{"compound": "In2 Pd1 Sr2", "space_group": "C2/m", "system": "(010) face, 8.8 Å film", "method": "r2SCAN meta-GGA", "N(E) within ~0.2 eV of E_F [states/eV per atom]": 0.628}
{"compound": "Ta", "space_group": "Im-3m", "system": "(001) face, 14.8 Å film", "experiment": "Ta (Im-3m): mean surface energy 2.5 J/m² (at the melting point)", "method": "r2SCAN meta-GGA", "γ_surf [J/m^2]": 2.67}
{"compound": "Ca1 Fe1 Ge2 Mn1", "space_group": "I-4m2", "method": "GGA-PBEsol", "cell parameter a [angstrom]": 3.871, "c [angstrom]": 10.82, "density [g cm⁻³]": 6.066, "mean nearest-neighbour distance [angstrom]": 2.513, "shortest interatomic distance d_min [angstrom]": 2.382}
{"compound": "Co3 Si1 Ta2", "space_group": "P63/mmc", "method": "r2SCAN meta-GGA", "volume [Å³/atom]": 12.5}
{"compound": "As1 C2 Sn1 Ta4", "space_group": "P-6m2", "system": "neutral Ta self-interstitial, 32-atom cell", "method": "r²SCAN+SOC", "N(E) within ~0.4 eV of E_F [states/eV per atom]": 0.345}
{"compound": "Co2 Sc5", "space_group": "C2/c", "system": "(001) face, 9.5 Å film", "method": "HSE06 hybrid DFT", "computed band gap [eV]": 0.00}
{"compound": "Cu1 O1 Pd3", "space_group": "Pm-3m", "method": "LDA (VWN)", "N(E) within ~0.4 eV of E_F [states/eV per atom]": 0.564}
{"compound": "MnFe3Co2", "space_group": "Cmmm", "system": "(010) surface, 6.0 Å film", "method": "PBEsol+SOC", "N(E) within ~0.2 eV of E_F [states/eV per atom]": 1.187, "largest local magnetic moment (spin contribution) [μB]": 2.746, "maximum absolute local orbital moment [μB]": 0.068}
{"compound": "B8 Fe7 Mn1", "space_group": "Cm", "method": "GGA-PBEsol", "E_f [eV/atom]": -0.47}
{"compound": "La3BiO", "space_group": "R-3m", "system": "N substituting for O, 1 in 9", "method": "HSE06 hybrid DFT", "ΔE_sub [eV]": 2.46}
{"compound": "As1 Ba4 Se2", "space_group": "Cmcm", "method": "GGA-PBEsol", "Debye temperature from elastic wave velocities [K]": 169.1}
{"compound": "Co1 Fe3 Mn2", "space_group": "P3m1", "system": "Ru at the Co position, 1 in 6", "method": "GGA-PBEsol", "cell parameter a [angstrom]": 3.952, "c [angstrom]": 4.840, "average nearest-neighbor distance at the 8-coordinate dopant site [angstrom]": 2.468, "volume change per atom [%]": 0.975}
{"compound": "Cd5STe4", "space_group": "Cm", "system": "(010) surface, 6.8 Å film", "method": "r2SCAN meta-GGA", "valence band maximum below the vacuum level [eV]": 5.60}
{"compound": "Be3 Cd2 Se3 Te3 Zn1", "space_group": "P31m", "system": "(10-10) face, 18.3 Å film", "method": "TM", "E_vac − E_CBM [eV]": 3.54}
{"compound": "Hf1 Se2 Ta1 Te2", "space_group": "Cm", "system": "two-dimensional (2D) nanosheet, 2 layers", "method": "r2SCAN meta-GGA", "remark": "doubtful", "work function Φ [eV]": 4.51}
{"compound": "Ni2 P2 Tm1", "space_group": "I4/mmm", "method": "GGA-PBEsol", "net magnetization [μB/atom]": 0.27}
{"compound": "C2 Se1 Sn1 V4", "space_group": "P-6m2", "system": "P at the C position, 1 in 8", "method": "r2SCAN meta-GGA", "N(E) within ~0.4 eV of E_F [states/eV per atom]": 0.686}
{"compound": "Rh7 Ru1", "space_group": "Fm-3m", "system": "neutral interstitial O atom, 32-atom cell", "method": "BLYP", "N(E) within ~0.4 eV of E_F [states/eV per atom]": 1.300}
{"compound": "Ge1 Ni3 Pt1 Si3", "space_group": "R3", "system": "As at the Ge position, 1 in 4", "method": "HSEsol", "remark": "doubtful: the average over energy may be far from the value at the Fermi level itself, and can even change the other way", "N(E) within ~0.4 eV of E_F [states/eV per atom]": 0.260}
{"compound": "NiAs-type MgTe", "space_group": "P63/mmc", "system": "Cl at the Te position, 1 in 36", "method": "r²SCAN+rVV10", "remark": "doubtful: it includes the strain energy of another functional's geometry", "ΔE_sub [eV]": -0.15}
{"compound": "Ag1 Cu2 Ni1", "space_group": "I4/mmm", "system": "(100) face, 3.7 Å film", "method": "DFT-LDA", "N(E) within ~0.2 eV of E_F [states/eV per atom]": 0.567}
{"compound": "Au1 Hf1 N1", "space_group": "R-3m", "system": "(10-11) face, 12.1 Å film", "method": "MGGAC", "remark": "doubtful: the cells may differ in a second way, such as a distortion that only some of them made, so their differences needn't come from the stated change", "valence band maximum below the vacuum level [eV]": 4.73}
{"compound": "Ni1 Sc1 Sn1", "space_group": "Pnma", "method": "r2SCAN meta-GGA", "N(E) within ~0.4 eV of E_F [states/eV per atom]": 0.491}
{"compound": "SrLa4Ag5", "system": "(110) film, about 8 Å thick, with Zn for the outermost Ag", "method": "HSE06 hybrid DFT", "computed band gap [eV]": 0.00}